Simulation summary

## reactant complex of the gas-phase abstraction SiH(N(CH3)2)3 + Br → SiH(N(CH2)(CH3))(N(CH3)2)2 + HBr, doublet
r2SCAN-D4//ωB97X-D3(BJ) results
remark: not checked against measurements
ΔH_298 with respect to the isolated reactants: -79.1 kJ/mol

## the reactant complex of the gas-phase insertion Ti(CH3)2Cp2 + SiH2 → Ti(SiH2CH3)(CH3)Cp2, singlet
r2SCAN-D4//ωB97X-D3(BJ) results
remark: not checked against measurements
ΔH_298 with respect to the isolated reactants: -73.2 kJ/mol

## the reactant complex of the gas-phase abstraction Cu(Me-amd) + NH2 → Cu(CH3NC(CH2)NCH3) + NH3, doublet; Me-amd: N,N'-dimethylacetamidinate
ωB97M-V//ωB97X-D3(BJ) results
remark: not checked against measurements
ΔH_298 with respect to the isolated reactants: -229.5 kJ/mol

## product complex of the gas-phase ligand exchange Rh(C2H4)2(acac) + SiH3N(CH3)2 → Rh(N(CH3)2)(C2H4)2 + SiH3OC(CH3)(CHC(CH3)(O)), singlet; acac: acetylacetonate
PW6B95-D3(BJ)//ωB97X-D3(BJ) results
remark: not checked against measurements
ΔH_298 with respect to the isolated reactants: -20.4 kJ/mol

## reactant complex of the gas-phase abstraction Hf(N(CH3)2)3Cp + CH3 → Hf(CH3NCH2)(N(CH3)2)2Cp + CH4, doublet
ωB97M-V//ωB97X-D3(BJ) results
remark: not checked against measurements
ΔH_298 with respect to the isolated reactants: -9.8 kJ/mol

## product-side complex on the gas-phase ligand-exchange pathway from GaH2(C2H5) + BH3 to GaH3 + BH2CH2CH3, singlet
r2SCAN-D4//ωB97X-D3(BJ) results
remark: not checked against measurements
ΔH_298 with respect to the isolated reactants: -161.5 kJ/mol

## the reactant complex of the gas-phase oxidative addition IrCp + HCl → IrHCpCl, triplet
ωB97M-V//ωB97X-D3(BJ) results
remark: not checked against measurements; strong spin-orbit coupling is left out
ΔH_298 with respect to the isolated reactants: -86.6 kJ/mol

## an intermediate of the gas-phase ligand exchange VCl4 + AlI3 → VCl3I + AlClI2, doublet, with both the old and the new bonds, off the path
PW6B95-D3(BJ)//ωB97X-D3(BJ) results
remark: not checked against measurements
ΔH_298 with respect to the isolated reactants: -51.2 kJ/mol

## reactant complex of the gas-phase ligand exchange TiCpCl3 + AlH3 → TiHCl3 + AlH2Cp, singlet
ωB97M-V//ωB97X-D3(BJ) results
remark: not checked against measurements
ΔH_298 with respect to the isolated reactants: -89.1 kJ/mol

## the reactant complex of the gas-phase addition WOCl4 + HCOOH → W(HCOO)(OH)Cl4, singlet
PBE0-D3(BJ)//ωB97X-D3(BJ) results
remark: not checked against measurements
ΔH_298 with respect to the isolated reactants: -65.1 kJ/mol

## the reactant complex of the gas-phase protolysis AlH(CH3)(NH2) + NH3 → AlH(NH2)2 + CH4, singlet
r2SCAN-D4//ωB97X-D3(BJ) results
remark: not checked against measurements
ΔH_298 with respect to the isolated reactants: -89.6 kJ/mol

## intermediate of the gas-phase reaction CoCp(CO) + Si(OH)3(Si(OH)3) → Co(Si(OH)3)2Cp(CO), triplet, with both the old and the new bonds; second reactant: a molecular model of an oxygen vacancy, which is an Si-Si bond; surface modeled: silica
ωB97M-V//ωB97X-D3(BJ) results
remark: not checked against measurements
ΔH_298 with respect to the isolated reactants: -26.5 kJ/mol